r²SCAN predicts that interstitial B at the coincidence interface of B20 CoSi(001) with Ta-terminated WC-type TaN(0001) (1.54 nm² of interface per solute atom, surface cell ratio 8:21, relative rotation 0°, residual TaN strain -0.5% / -1.5%) (remark: not checked against measurements; an idealized interface, with no sites tried inside the TaN; r2SCAN probably overstates its magnetism; the host has moments that may be an artifact; the interface was relaxed in a higher electronic state) has a segregation energy at the most stable site, relative to an interstitial site in bulk CoSi (negative = favourable) of -2.75 eV.